Calculated properties

[HSE06] baddeleyite (zirconium(IV) oxide), complex of F incorporated on the O sublattice and F incorporated on the O sublattice (F_O–F_O), charge +1, spin 1/2, on the O site with 3 Zr at a mean 2.09 Å and the O site with 3 Zr at a mean 2.09 Å, about C1 symmetry, nucleus: Zr with 5 O at 2.11 to 2.20 Å and 2 F at 2.21 Å, with the most spin (remark: not checked against measurements): quadrupole coupling eQVzz/h of ⁹¹Zr = -37.1 MHz, field-gradient asymmetry η = 0.67